| crystal | case | theory | remark | initial-state O 1s binding-energy shift (relative to its element's mean in the defect-free film) [eV] | initial-state O 1s binding-energy shift (relative to the same atom without the defect) [eV] |
|---|---|---|---|---|---|
| amorphous InGaZnO4 with a low mass density of 5.53 g cm⁻³ | O atom (bonded to 2 In and 1 Ga; 2.83 Å from the defect) at interstitial H (charge -1; as H on metal; nearest metals In at 1.9 Å, In at 2.0 Å, In at 3.6 Å, In at 3.7 Å and In at 3.7 Å) | r²SCAN | not checked against measurements; a learned potential made the glass; usually not the lowest form at this charge; without the cell's charged background, about 0.2 eV higher per unit of positive charge; with the core hole its sign may differ | -0.31 | -0.28 |